* C16H14IN5 in P21: r2SCAN+rVV10 shifted to the HSE06 gap photon energy at which the direct absorption coefficient reaches 1 μm⁻¹ 4.71 eV, computed absorption threshold measured from the band-gap energy 0.08 eV, photon energy at which the direct absorption coefficient reaches 10 μm⁻¹ 5.03 eV, α_dir(589 nm) 0.00 per μm, ideal PCE at 0.5 μm absorber thickness (direct transitions only) 0.0 %
* rhombohedral CdO4U: r2SCAN shifted to the HSE06 gap photon energy at which the direct absorption coefficient reaches 1 μm⁻¹ 3.78 eV, computed absorption threshold measured from the band-gap energy 0.25 eV, photon energy at which the direct absorption coefficient reaches 10 μm⁻¹ 3.79 eV, α_dir(589 nm) 0.00 per μm, ideal PCE at 0.5 μm absorber thickness (direct transitions only) 0.3 %
* CrLiO4Rb in P63: r2SCAN shifted to the HSE06 gap photon energy at which the direct absorption coefficient reaches 1 μm⁻¹ 4.48 eV, computed absorption threshold measured from the band-gap energy 0.06 eV, photon energy at which the direct absorption coefficient reaches 10 μm⁻¹ 4.49 eV, α_dir(589 nm) 0.00 per μm, ideal PCE at 0.5 μm absorber thickness (direct transitions only) 0.0 %
* CaFeF4 in I4/mcm: r2SCAN+U shifted to the HSE06 gap photon energy at which the direct absorption coefficient reaches 1 μm⁻¹ 5.93 eV, computed absorption threshold measured from the band-gap energy 1.86 eV, photon energy at which the direct absorption coefficient reaches 10 μm⁻¹ 7.76 eV, α_dir(589 nm) 0.00 per μm, ideal PCE at 0.5 μm absorber thickness (direct transitions only) 0.0 %